DFT results

compound  space group  case  method  remark  result
Nb2WVS8  Pmm2  neutral missing S atom (site 1 of 4), 24-atom supercell  rVV10  -  mean outward relaxation of the nearest neighbours around the defect 0.155 angstrom; maximum host-atom displacement 0.543 angstrom
BaBAsO5  P3121  neutral O vacancy (next to 1 As), 24-atom cell, from the pure elements  optB88-vdW  doubtful: it includes the strain energy of another functional's geometry  formation energy 1.97 eV
portlandite (CaH2O2)  -  neutral missing H atom, 45-site supercell, all Δμ = 0 relative to the elemental phases  rVV10  -  formation energy 2.95 eV
CsFeF4  Pbcm  Co-for-Fe substitution, 12.5% Co doping  LDA+U  not the ground state  calculated largest energy gap near the Fermi level 1.060 eV; calculated HOMO-LUMO gap 0.921 eV
La2Sc  -  (110) surface slab, thickness ~10 Å, Ag replacing the outermost La atoms  HSE06  -  calculated band gap 0.00 eV
Nb4C5  I4/m  -  PBEsol+DMFT  -  maximum PM-phase persistent d-shell moment 0.071 μB; maximum short-time (τ = 0) d-shell moment 1.634 μB; m*/m_band 1.027
ordered GaP0.125As0.875  R3  Ge-for-Ga substitution (site 2 of 4), 1/16 substitution  r2SCAN  -  maximum local spin moment 0.099 μB
SnGeC5Si  I-4  -  vdW-DF3-opt1  doubtful: it includes the strain energy of another functional's geometry  enthalpy of formation 0.66 eV per atom